First-principles data

Formula; Space group; Method; Remark; Electron effective mass [m_e]
Cs1 K1 S2; Imm2, No. 44; r²SCAN+D3(BJ); -; 0.73
Au6 Fr2 S1 Se3; Cm, No. 8; PBEsol; doubtful; 0.31
O6 Pb1 Sr1 W1; P312, No. 149; TASK; -; 0.63
Hg1 S1 Se1 Zn1; Cc, No. 9; r2SCAN; -; 0.08
Cs1 Sc1 Se2; R3m, No. 160; r2SCAN; -; 0.66
Li1 Nb3 O8; C2/c, No. 15; r²SCAN+D3(BJ); -; 1.53
Hg1 I4 Pb2; C2/m, No. 12; vdW-DF3-opt2; -; 0.31
S1 Se3 Sr4; Pmmm, No. 47; WC; doubtful; 0.37
Ga1 In1 N6 Y4; P2/m, No. 10; PBEsol; doubtful; 0.37
Ga1 Ge1 Li1 S3 Se1; P1, No. 1; LDA; doubtful; 0.94
Br1 P1 Te1; P3m1, No. 156; LDA; -; 0.22
Cs6H4IBr; C2/m; PBEsol; -; 0.49
Mg3 Se4 Zn1; R-3m, No. 166; r2SCAN; -; 0.28
Cs1 K1 Rb2 Te2; P-3m1, No. 164; TM; -; 0.26
Ga2 O5 Si1; Pnnm, No. 58; r2SCAN; -; 0.37
Cd1 Cs1 Li1 S2; I-4m2, No. 119; PBEsol+D3(BJ); -; 0.25
Ge1 O8 Sr1 V2; C2/m, No. 12; PBEsol+U; doubtful; 3.07
Y4Te3SeF4; Cm; r2SCAN; doubtful; 0.48
Br1 Cl2 I1; P-1, No. 2; LDA; doubtful; 0.42
O4 Zn2 Zr1; Pbam, No. 55; PBEsol; -; 0.34
Cs1 K1 S1; P4_2/mmc, No. 131; mBJ; -; 0.50
O5 S3 Sc4; Cm, No. 8; HSE06; -; 1.12
F1 H3 K2 Mg1; Immm, No. 71; BLYP; -; 0.55
In1 K1 O2; P6_3/mmc, No. 194; N12; -; 0.33